{"compound": "clean (110) facet of W", "system": "reaction RuCp2 → C10H9Ru* + H* (by C-H scission; RuCp2 = bis(cyclopentadienyl)ruthenium), 1.13 nm² cell, gas at 10 Pa", "method": "transition-state theory on optB88-vdW//r2SCAN+rVV10", "remark": "r2SCAN+rVV10 missed its lab check on sticking probabilities; crowded by its periodic images; with estimated vibrations", "log10 of the rate constant of the reverse reaction in s⁻¹ at 250 °C": 3.7, "log10 of the reactive uptake coefficient at 250 °C": 0.0}
{"compound": "pristine (100) surface of TiN", "system": "reaction MoCl5 → MoCl4* + Cl* at a full inhibitor layer of 1,2,4-triazole (bound by triazole → C2H2N3* + ½ H2; 5.6 per nm²), less one molecule per cell,, 1.78 nm² cell, gas at 10 Pa", "method": "transition-state theory on rev-vdW-DF2//r2SCAN+rVV10", "remark": "not checked against measurements; from a constrained structure, not a true saddle; its electronic state is in doubt; with estimated vibrations", "log10 of the rate constant of the reverse reaction in s⁻¹ at 400 °C": 12.0}
{"compound": "a-HfO2 slab with 6.7 surface OH per nm²", "system": "reaction O-H* + HfCpCl3 → O-HfCl3* + CpH (HfCpCl3 = trichloro(cyclopentadienyl)hafnium) at a full inhibitor layer of bis(dimethylamino)dimethylsilane (bound by SiMe2(NMe2)2 + H* → SiC4H12N* + C2H7N; 1.7 per nm²), less one molecule per cell,, 1.19 nm² cell, gas at 10 Pa", "method": "transition-state theory on HSE06-D3(BJ)//r2SCAN+rVV10", "remark": "not checked against measurements; a higher saddle may lie on the way; an unconfirmed saddle; includes a rearrangement of the surface; one patch of a glass that a learned potential made; other bonds change too; with estimated vibrations", "log10 of the rate constant of the reverse reaction in s⁻¹ at 250 °C": 4.1}
{"compound": "clean (110) facet of Mo", "system": "reaction Hf(NMe2)4 → C8H23HfN4* + H* (by C-H scission; Hf(NMe2)4 = tetrakis(dimethylamido)hafnium) at a full inhibitor layer of pyridine (bound by pyridine → C5H4N* + ½ H2; 4.6 per nm²), 1.54 nm² cell, gas at 10 Pa", "method": "transition-state theory on rev-vdW-DF2//r2SCAN+rVV10", "remark": "not checked against measurements; a product has no bond to the surface, and might desorb; with estimated vibrations", "log10 of the rate constant of the reverse reaction in s⁻¹ at 250 °C": 0.8}